1. H_i in amorphous InGaZnO4 generated with a cooling rate of 270 K/ps: HSE06 (relaxed in HSE06) (remark: a learned potential made the glass; the activation energy is too high, to judge by measurements) std. dev. over samples of the long-range hopping barrier from the deepest site, charge +1 0.15 eV